Computed values

With PW91, we obtain for TaNb5N6 [#187] a theoretical band gap of 0.00 eV.
With DFT-PBE, we obtain for a 2D form of BiSbSeTe2 a theoretical smallest valence-to-conduction band gap at the same k-point of 1.020 eV.
With DFT-PBE, we obtain for SrAl2TiO6 [#123] (same cell size and shape as SrAl2HfO6) a theoretical smallest valence-to-conduction band gap at the same k-point of 0.859 eV.
With DFT-PBE, we obtain for Cd2CuGeO4 [Cm] a DOS within ~0.2 eV of EF of 0.311 states/eV per atom.